Computed values

formula, space group, functional, result
gold tin antimonide Au₄Sn₂Sb, #11, DFT-r2SCAN, ρλ product along the least favorable axis 18.3 ×10⁻¹⁶ Ω m²
Zr2B, Cmcm, DFT-r2SCAN, ρλ product along the least favorable axis 28.4 ×10⁻¹⁶ Ω m²
intermetallic Nb₂PdGa₃, #194, DFT-r2SCAN, ρλ product along the least favorable axis 35.2 ×10⁻¹⁶ Ω m²
intermetallic Ca₂Ag₂Sn, #127, DFT-r2SCAN, ρλ product along the least favorable axis 31.9 ×10⁻¹⁶ Ω m²
BaPd2P2, P4/mmm, DFT-r2SCAN, ρλ product along the least favorable axis 37.6 ×10⁻¹⁶ Ω m²
Sr2MgZn2, C2/c, DFT-r2SCAN, ρλ product along the least favorable axis 25.7 ×10⁻¹⁶ Ω m²
intermetallic CaYCo, #12, DFT-r2SCAN, ρλ product along the least favorable axis 52.9 ×10⁻¹⁶ Ω m²
intermetallic CaInBi₄, #63, r2SCAN+rVV10, ρλ product along the least favorable axis 17.3 ×10⁻¹⁶ Ω m²
Ir5Sn7, I4mm, DFT-r2SCAN, ρλ product along the least favorable axis 39.2 ×10⁻¹⁶ Ω m²
Rh6Ir2Zn, C2/m, DFT-r2SCAN, ρλ product along the least favorable axis 9.96 ×10⁻¹⁶ Ω m²
intermetallic Hf₂Ni₃, #139, DFT-r2SCAN, ρλ product along the least favorable axis 24.5 ×10⁻¹⁶ Ω m²
RhHfTe4, P2/m, r2SCAN+rVV10, ρλ product along the least favorable axis 150 ×10⁻¹⁶ Ω m²
intermetallic Ir₂TiAl, #139, DFT-r2SCAN, ρλ product along the least favorable axis 220 ×10⁻¹⁶ Ω m²
Ag2Mn2TaS6, C2/m, DFT-r2SCAN, ρλ product along the least favorable axis 264 ×10⁻¹⁶ Ω m²
intermetallic Y₃NiPd₂In₃, #189, DFT-r2SCAN, ρλ product along the least favorable axis 20.3 ×10⁻¹⁶ Ω m²
intermetallic Hf₂TaAl, #123, DFT-r2SCAN, ρλ product along the least favorable axis 21.8 ×10⁻¹⁶ Ω m²
intermetallic ThIrIn₅, #123, DFT-r2SCAN, ρλ product along the least favorable axis 23.3 ×10⁻¹⁶ Ω m²
Ba2RhIr3Sn4, P-4m2, DFT-r2SCAN, ρλ product along the least favorable axis 77.6 ×10⁻¹⁶ Ω m²
Ca2NiAu3Ga4, P-4m2, DFT-r2SCAN, ρλ product along the least favorable axis 47.6 ×10⁻¹⁶ Ω m²
intermetallic Zr₂VNi₉, #123, DFT-r2SCAN, ρλ product along the least favorable axis 60.0 ×10⁻¹⁶ Ω m²; current spin polarisation P -2 %
intermetallic Ni₄PtCu₁₅, #123, DFT-r2SCAN, ρλ product along the least favorable axis 9.76 ×10⁻¹⁶ Ω m²
strontium gold tin silicide Sr₂Au₆SnSi, #59, DFT-r2SCAN, ρλ product along the least favorable axis 28.2 ×10⁻¹⁶ Ω m²
intermetallic LaMg₄, #71, DFT-r2SCAN, ρλ product along the least favorable axis 22.3 ×10⁻¹⁶ Ω m²
intermetallic Cu₃Au₁₂In, #123, DFT-r2SCAN, ρλ product along the least favorable axis 11.7 ×10⁻¹⁶ Ω m²
ordered HfAs₀.₅P₀.₅, #160, DFT-r2SCAN, ρλ product along the least favorable axis 181 ×10⁻¹⁶ Ω m²
intermetallic Sr₂Rh₄Sn₃Bi, #115, DFT-r2SCAN, ρλ product along the least favorable axis 56.6 ×10⁻¹⁶ Ω m²
intermetallic Fe₂Rh₆Pt, #12, DFT-r2SCAN, ρλ product along the least favorable axis 18.4 ×10⁻¹⁶ Ω m²
intermetallic YMg₃Au₄, #123, DFT-r2SCAN, ρλ product along the least favorable axis 10.8 ×10⁻¹⁶ Ω m²
BaMgSi2, Pnma, DFT-r2SCAN, ρλ product along the least favorable axis 183 ×10⁻¹⁶ Ω m²
CaBi2TeO8, Cmmm, DFT-r2SCAN, ρλ product along the least favorable axis 211 ×10⁻¹⁶ Ω m²
ScCo2Ge2, I4/mmm, DFT-r2SCAN, ρλ product along the least favorable axis 20.6 ×10⁻¹⁶ Ω m²
lanthanum zirconium antimonide LaZrSb, #129, r2SCAN+rVV10, ρλ product along the least favorable axis 74.6 ×10⁻¹⁶ Ω m²; current spin polarisation P 23 %